DFT results

CuCl(110), ligand transfer Cl* + SiI(CH3)3 → I* + SiCl(CH3)3, which hands I to a top Cu atom (originally bonded to 3 Cl), 1.60 nm² cell by transition-state theory on rev-vdW-DF2//r2SCAN+rVV10 (remark: r2SCAN+rVV10 missed its lab check on barriers; the whole slab distorted, so it may not be the real surface) → log10 of the rate in s⁻¹ at which a free site reacts over the barrier with the gas at 1 Torr, 150 °C -5.3, log10 of the rate in s⁻¹ at which a free site reacts over the barrier with the gas at 1 Torr, 250 °C -4.2, log10 of the rate in s⁻¹ at which a free site reacts over the barrier with the gas at 1 Torr, 350 °C -3.5, log10 k (k in s⁻¹) at 150 °C, starting from the adsorbed state 0.0, log10 k (k in s⁻¹) at 250 °C, starting from the adsorbed state 2.3, log10 k (k in s⁻¹) at 350 °C, starting from the adsorbed state 3.9
reaction Ru(CH2CHCHCH2)(PhEt)* → Ru(PhEt)* + CH2CHCHCH2* on Ru(0001) precovered with 5.0 O per nm², 1.59 nm² cell, PhEt: ethylbenzene by harmonic transition-state theory on optB88-vdW//rev-vdW-DF2 (remark: the same calculation in rev-vdW-DF2 missed its lab check on clean surfaces' barriers; the barrier may be far too high, as the path may not begin at the reactant's lowest pose; DFT didn't follow the whole path; may be too fast, as any rise to the separated fragments isn't counted) → log₁₀ of the reaction probability per gas-surface collision at 300 °C, without blocking by the layer 0.0
the reaction CH3CH2OH* → CH3CH2O* + H* on Rh(111) precovered with 1.3 hfac per nm², 1.57 nm² cell, hfac: hexafluoroacetylacetonate by r2SCAN+rVV10//rev-vdW-DF2 (remark: not checked against measurements; the slab's lower magnetic state isn't used) → energy of reaction with all species adsorbed separately -0.03 eV
2H-stacked WSe₂ (P63/mmc) in which antimony substitutes for 2.08% of the selenium atoms (impurity density 6.7×10²⁰ cm⁻³), bulk layered host at its undoped r2SCAN+rVV10 lattice constants, regularly spaced neutral dopants, without spin-orbit effects by LAK on r2SCAN+rVV10 geometries (remark: not checked against measurements; the sampled k-points may miss some valleys) → E_VBM − E_F 0.249 eV, Fermi level position below the conduction band minimum 1.400 eV
B diffusion into the Mo(111) surface, B areal density 1.9 nm⁻², initial state: most stable surface site, final state: most stable subsurface site no deeper than 2.15 Å by RPBE on rescaled rev-vdW-DF2 geometries (remark: not checked against measurements; a whole plane shifted sideways, so it may depend on the slab's size) → overall activation energy (no ZPE) 2.25 eV
bare monoclinic ZrO2(-111), ligand transfer O* + PCl3 → O-PCl2* + Cl*, which hands Cl to a top Zr atom (originally bonded to 6 O), 1.33 nm² cell by RPBE//r2SCAN+rVV10 (remark: not checked against measurements) → ΔE_ads before reaction (negative if bound) 0.35 eV
elementary step SiHCl₃* → SiCl₃* + H* on the Si termination of TaSi₂(10-12) at 7.9 nm⁻² Cl precoverage, in-plane cell area 1.53 nm² by rev-vdW-DF2 (remark: this method missed its lab check on clean surfaces' barriers; the surface itself rearranges; the layer rearranges into a lower form than its reference; counts from the reactant's rearranged layer; the top may be too high, as its layer is in a higher form than the reactant's; may include a further rebuilding of the surface) → E_a from the adsorbed reactant 1.50 eV
β-Si₃N₄(0001) surface with 6.0 OH and 6.0 NH groups per nm², C atom (in C2H5Zn; bonded to 2 H, C and Zn) of the adsorbed product of the step O-H* + ZnEt2 → O-ZnEt* + C2H6, adsorption density 0.67 nm⁻² by PBEsol ΔSCF on r2SCAN+rVV10 geometries (remark: not checked against measurements; the surface is metastable, as it has a lower form; the product may have lower forms) → C 1s core-level shift vs. C bonded to 2 H, C and Zn in gas-phase ZnEt2 0.18 eV
the gas-phase dissociative ionization e⁻ + La(SiMe3)Cl2 → LaCl2⁺ + SiMe3 + 2 e⁻ by PBE0-D3(BJ)//ωB97X-D3(BJ) (remark: not checked against measurements) → 0 K thermochemical limit for the reaction 8.19 eV
α-cristobalite SiO₂ cut along the (101) plane and hydroxylated to 4.9 Q³ Si–OH groups per nm², etch step (*O)3SiF + HF(g) → (*O)2SiF2 + *OH (HF breaking the Si-O back bond; biaxially strained by -4%), simulation cell of 1.50 nm² by r2SCAN+rVV10 → Δμ_z per cell (surface with adsorbed products − initial surface, z pointing out of the surface) -0.11 e Å
Au atom inserted into amorphous SiO₂, q = +1 e, Fermi level in mid-gap, arithmetic mean over the global-minimum sites of the cells by r2SCAN+rVV10 on r2SCAN geometries (remark: not checked against measurements; a learned potential made the glass) → E_sol vs. bulk Au 3.02 eV, solution energy referenced to the isolated Au atom -0.80 eV
Ge(C₂H₄NO₂)₂(OH)₄²⁻ (aq), octahedral, singlet, ligand bound by 2 amine N; ligand, in any protonation state: glycinate by ωB97M-V/SMD//B3LYP-D4 with 12 explicit outer waters → total intrinsic atomic orbital (IAO) charge on the outer waters -0.71 e